{"compound": "La2Pd2Al", "space_group": "P4/mbm", "method": "r2SCAN", "number of electrons in occupied 3p states per Al atom": 2.0, "occupied Al 3p band center relative to the Fermi level [eV]": -1.77}
{"compound": "Cs₂TaNiSe₄", "space_group": "#15", "method": "r2SCAN+rVV10", "number of electrons in occupied 5p states per Cs atom": 6.0, "mean energy of the filled cesium 5p states measured from the valence band edge [eV]": -8.76, "number of electrons in occupied 3d states per Ni atom": 8.7, "mean energy of the filled nickel 3d states measured from the valence band edge [eV]": -1.75, "number of electrons in occupied 5d states per Ta atom": 3.9, "number of electrons in occupied 4p states per Se atom": 4.7}
{"compound": "TbOsGa₃", "space_group": "#221", "method": "r2SCAN", "number of electrons in occupied 5d states per Tb atom": 2.4, "occupied Tb 5d band center relative to the Fermi level [eV]": -2.89, "number of electrons in occupied 5d states per Os atom": 7.1, "occupied Os 5d band center relative to the Fermi level [eV]": -2.31, "number of electrons in occupied 4s states per Ga atom": 1.0, "occupied Ga 4s band center relative to the Fermi level [eV]": -6.77}
{"compound": "Mg2RhIn3", "space_group": "Pmma", "method": "r2SCAN", "number of electrons in occupied 4d states per Rh atom": 8.6, "occupied Rh 4d band center relative to the Fermi level [eV]": -2.38, "number of electrons in occupied 5s states per In atom": 1.3, "occupied In 5s band center relative to the Fermi level [eV]": -5.70, "number of electrons in occupied 5p states per In atom": 2.5, "occupied In 5p band center relative to the Fermi level [eV]": -2.91}
{"compound": "SrCa2SnH2", "space_group": "Cmcm", "method": "r2SCAN", "number of electrons in occupied 5s states per Sn atom": 1.7, "mean energy of the filled tin 5s states measured from the valence band edge [eV]": -6.40, "number of electrons in occupied 5p states per Sn atom": 4.5, "mean energy of the filled tin 5p states measured from the valence band edge [eV]": -0.94, "number of electrons in occupied 1s states per H atom": 1.6, "mean energy of the filled hydrogen 1s states measured from the valence band edge [eV]": -4.03}
{"compound": "La8As3SeS4", "space_group": "R-3m", "method": "r2SCAN+rVV10", "number of electrons in occupied 5d states per La atom": 2.0, "number of electrons in occupied 4f states per La atom": 0.2, "occupied La 4f band center relative to the Fermi level [eV]": -2.39, "number of electrons in occupied 4s states per As atom": 1.4, "occupied As 4s band center relative to the Fermi level [eV]": -10.55, "number of electrons in occupied 4p states per As atom": 3.7}
{"compound": "ZnSc₂VO₆", "space_group": "#1", "method": "r2SCAN+U", "number of electrons in occupied 2p states per O atom": 5.0, "mean energy of the filled oxygen 2p states measured from the valence band edge [eV]": -3.58}
{"compound": "AgBiBr₄", "space_group": "#10", "method": "r2SCAN+rVV10", "number of electrons in occupied 4d states per Ag atom": 9.9, "mean energy of the filled silver 4d states measured from the valence band edge [eV]": -2.14, "number of electrons in occupied 6s states per Bi atom": 2.0, "mean energy of the filled bismuth 6s states measured from the valence band edge [eV]": -10.39, "number of electrons in occupied 6p states per Bi atom": 2.0, "number of electrons in occupied 4p states per Br atom": 5.4}
{"compound": "Li₅TcO₆", "space_group": "#12", "method": "r2SCAN", "number of electrons in occupied 4d states per Tc atom": 4.2, "mean energy of the filled technetium 4d states measured from the valence band edge [eV]": -4.85, "number of electrons in occupied 2p states per O atom": 5.0, "mean energy of the filled oxygen 2p states measured from the valence band edge [eV]": -1.94}
{"compound": "IrPt₃Sb₈", "space_group": "#148", "method": "r2SCAN", "number of electrons in occupied 5d states per Ir atom": 8.2, "occupied Ir 5d band center relative to the Fermi level [eV]": -2.62, "number of electrons in occupied 5d states per Pt atom": 9.0, "occupied Pt 5d band center relative to the Fermi level [eV]": -3.68, "number of electrons in occupied 5s states per Sb atom": 1.7, "occupied Sb 5s band center relative to the Fermi level [eV]": -9.21}
{"compound": "Ba₂AlSi", "space_group": "#38", "method": "r2SCAN", "number of electrons in occupied 5p states per Ba atom": 6.0, "occupied Ba 5p band center relative to the Fermi level [eV]": -14.06, "number of electrons in occupied 3p states per Al atom": 2.7, "occupied Al 3p band center relative to the Fermi level [eV]": -1.96, "number of electrons in occupied 3p states per Si atom": 3.8, "occupied Si 3p band center relative to the Fermi level [eV]": -1.74}
{"compound": "YNi2Sn2", "space_group": "P4/nmm", "method": "r2SCAN", "number of electrons in occupied 5p states per Sn atom": 3.0, "occupied Sn 5p band center relative to the Fermi level [eV]": -3.28}
{"compound": "Mn₇Sb₁₀O₁₈Br₈", "space_group": "#2", "method": "r2SCAN+U+rVV10", "number of electrons in occupied 3d states per Mn atom": 5.2, "mean energy of the filled manganese 3d states measured from the valence band edge [eV]": -2.84, "number of electrons in occupied 5s states per Sb atom": 1.6, "mean energy of the filled antimony 5s states measured from the valence band edge [eV]": -6.77, "number of electrons in occupied 5p states per Sb atom": 1.5, "mean energy of the filled antimony 5p states measured from the valence band edge [eV]": -4.12}
{"compound": "GdUH₂I₄", "space_group": "#187", "method": "r2SCAN+rVV10", "number of electrons in occupied 1s states per H atom": 1.1, "mean energy of the filled hydrogen 1s states measured from the valence band edge [eV]": -4.46, "number of electrons in occupied 5p states per I atom": 5.1, "mean energy of the filled iodine 5p states measured from the valence band edge [eV]": -3.90}
{"compound": "ZrSn2Se4", "space_group": "Pbam", "method": "r2SCAN+rVV10", "number of electrons in occupied 4d states per Zr atom": 2.6, "number of electrons in occupied 5s states per Sn atom": 1.8, "mean energy of the filled tin 5s states measured from the valence band edge [eV]": -5.91, "number of electrons in occupied 5p states per Sn atom": 1.8, "number of electrons in occupied 4p states per Se atom": 4.5, "mean energy of the filled selenium 4p states measured from the valence band edge [eV]": -2.91}
{"compound": "C₁₈H₁₈ClN₃O₄", "space_group": "#1", "method": "r2SCAN+rVV10", "number of electrons in occupied 2p states per N atom": 3.6, "mean energy of the filled nitrogen 2p states measured from the valence band edge [eV]": -5.00, "number of electrons in occupied 3p states per Cl atom": 5.0, "mean energy of the filled chlorine 3p states measured from the valence band edge [eV]": -3.09}